Simulation summary

* BuOH adsorbed on bare θ-TaN(0001), ending in Ta, coverage 1.12 per nm², intact: r2SCAN+rVV10 (remark: the surface is metastable, as it has a lower form; at best metastable, as a reacted form is lower in r2SCAN+rVV10) deformation energy of the substrate 0.11 eV, deformation energy of the adsorbate 0.06 eV, adsorbate-surface interaction energy E_int at the adsorbed geometry -1.57 eV, nonlocal dispersion contribution to the adsorption energy -0.44 eV
* HNMe2 adsorbed on fluorinated rutile TiO2(110), with 5.2 terminal F and 5.2 bridging F per nm², coverage 0.87 per nm², intact: r2SCAN+rVV10 (remark: the surface is metastable, as it has a lower form) deformation energy of the substrate 1.17 eV, deformation energy of the adsorbate 0.08 eV, adsorbate-surface interaction energy E_int at the adsorbed geometry -2.15 eV, nonlocal dispersion contribution to the adsorption energy -0.32 eV
* NH3 on hydroxylated α-quartz SiO2(0001) with 9.7 geminal (Q2) silanols per nm², coverage 0.70 per nm², intact: r2SCAN+rVV10 deformation energy of the substrate 0.36 eV, deformation energy of the adsorbate 0.00 eV, adsorbate-surface interaction energy E_int at the adsorbed geometry -0.95 eV, nonlocal dispersion contribution to the adsorption energy -0.08 eV, change in zero-point vibrational energy on adsorption 0.10 eV, highest adsorbate harmonic frequency 3596 1/cm
* adsorbed NH on amorphous Al2O3 at an OH coverage of 7.2 groups per nm², coverage 0.90 per nm², intact: r2SCAN+rVV10 (remark: one small patch, and a learned potential made the glass; the surface is metastable, as it has a lower form; at best metastable, as a reacted form is lower in r2SCAN+rVV10; a bond of the surface opens) deformation energy of the substrate 2.57 eV, deformation energy of the adsorbate 0.02 eV, adsorbate-surface interaction energy E_int at the adsorbed geometry -3.89 eV, nonlocal dispersion contribution to the adsorption energy -0.09 eV, change in zero-point vibrational energy on adsorption 0.23 eV, highest adsorbate harmonic frequency 3548 1/cm
* InCl3 on Si(100)-(2×1) where every dimer carries one OH on one atom and one H on the other, the OH always on the same side of the row, coverage 0.85 per nm², intact: r2SCAN+rVV10 deformation energy of the substrate 0.27 eV, deformation energy of the adsorbate 0.19 eV, adsorbate-surface interaction energy E_int at the adsorbed geometry -1.95 eV, nonlocal dispersion contribution to the adsorption energy -0.33 eV, change in zero-point vibrational energy on adsorption 0.02 eV, highest adsorbate harmonic frequency 380 1/cm
* MeOH adsorbed on bare monoclinic HfO2(-111), coverage 0.76 per nm², intact: r2SCAN+rVV10 deformation energy of the substrate 0.48 eV, deformation energy of the adsorbate 0.22 eV, adsorbate-surface interaction energy E_int at the adsorbed geometry -2.24 eV, nonlocal dispersion contribution to the adsorption energy -0.24 eV, change in zero-point vibrational energy on adsorption 0.04 eV, highest adsorbate harmonic frequency 3137 1/cm
* WF6 adsorbed on β-Si3N4(0001) with 6.0 F and 6.0 NH per nm², coverage 0.67 per nm², intact: r2SCAN+rVV10 deformation energy of the substrate 0.00 eV, deformation energy of the adsorbate 0.01 eV, adsorbate-surface interaction energy E_int at the adsorbed geometry -0.39 eV, nonlocal dispersion contribution to the adsorption energy -0.25 eV
* TiCl4 adsorbed on zinc-blende ZnS(110), with one H2S for each top Zn, a third of them split into SH and H, coverage 0.82 per nm², intact: r2SCAN+rVV10 deformation energy of the substrate 0.19 eV, deformation energy of the adsorbate 0.83 eV, adsorbate-surface interaction energy E_int at the adsorbed geometry -1.66 eV, nonlocal dispersion contribution to the adsorption energy -0.37 eV, change in zero-point vibrational energy on adsorption 0.02 eV, highest adsorbate harmonic frequency 456 1/cm
* AlMe2Cl adsorbed on graphite(0001), coverage 0.77 per nm², intact: r2SCAN+rVV10 deformation energy of the substrate 0.01 eV, deformation energy of the adsorbate 0.04 eV, adsorbate-surface interaction energy E_int at the adsorbed geometry -0.61 eV, nonlocal dispersion contribution to the adsorption energy -0.36 eV
* HfCl4 adsorption complex on clean Nb(110), coverage 0.81 per nm², intact: r2SCAN+rVV10 (remark: partly dissociated, with a bond stretched by over 18%; at best metastable, as a reacted form is lower in r2SCAN+rVV10) deformation energy of the substrate 0.55 eV, deformation energy of the adsorbate 3.76 eV, adsorbate-surface interaction energy E_int at the adsorbed geometry -7.69 eV, nonlocal dispersion contribution to the adsorption energy -0.74 eV, change in zero-point vibrational energy on adsorption 0.00 eV, highest adsorbate harmonic frequency 286 1/cm
* ZnEt2 adsorbed on Si0.5Ge0.5(100), with OH on each dimer's Si and H on its Ge, on alternate sides of the row, coverage 0.82 per nm², intact: r2SCAN+rVV10 (remark: one random arrangement of the alloy; at best metastable, as a reacted form is lower in r2SCAN+rVV10) deformation energy of the substrate 0.07 eV, deformation energy of the adsorbate 0.06 eV, adsorbate-surface interaction energy E_int at the adsorbed geometry -0.98 eV, nonlocal dispersion contribution to the adsorption energy -0.37 eV
* octafluorocyclobutane adsorbed on bare bixbyite Y2O3(111), coverage 0.52 per nm², intact: r2SCAN+rVV10 deformation energy of the substrate 0.01 eV, deformation energy of the adsorbate 0.04 eV, adsorbate-surface interaction energy E_int at the adsorbed geometry -0.75 eV, nonlocal dispersion contribution to the adsorption energy -0.37 eV
* CH3 adsorbed on the hydroxylated monoclinic ZrO2 (-111) surface (4.5 bridging OH/nm²), coverage 0.75 per nm², intact: r2SCAN+rVV10 deformation energy of the substrate 0.03 eV, deformation energy of the adsorbate 0.01 eV, adsorbate-surface interaction energy E_int at the adsorbed geometry -0.46 eV, nonlocal dispersion contribution to the adsorption energy -0.15 eV, change in zero-point vibrational energy on adsorption 0.07 eV, highest adsorbate harmonic frequency 3271 1/cm
* NH2 adsorption complex on clean Ti(0001), coverage 0.84 per nm², intact: r2SCAN+rVV10 (remark: the slab's magnetism is unchecked; the slab's magnetism is probably much exaggerated; at best metastable, as a reacted form is lower in r2SCAN+rVV10) deformation energy of the substrate 0.06 eV, deformation energy of the adsorbate 0.01 eV, adsorbate-surface interaction energy E_int at the adsorbed geometry -4.27 eV, nonlocal dispersion contribution to the adsorption energy -0.14 eV, change in zero-point vibrational energy on adsorption 0.13 eV, highest adsorbate harmonic frequency 3387 1/cm
* EtI adsorbed on bare W(110), coverage 0.88 per nm², intact: r2SCAN+rVV10 (remark: at best metastable, as a reacted form is lower in r2SCAN+rVV10) deformation energy of the substrate 0.08 eV, deformation energy of the adsorbate 0.05 eV, adsorbate-surface interaction energy E_int at the adsorbed geometry -1.68 eV, nonlocal dispersion contribution to the adsorption energy -0.46 eV
* Si2H6 adsorbed on TiN(111) with a full monolayer of NH at the next N lattice sites, coverage 1.08 per nm², intact: r2SCAN+rVV10 (remark: an idealized termination) deformation energy of the substrate 0.01 eV, deformation energy of the adsorbate 0.05 eV, adsorbate-surface interaction energy E_int at the adsorbed geometry -0.37 eV, nonlocal dispersion contribution to the adsorption energy -0.25 eV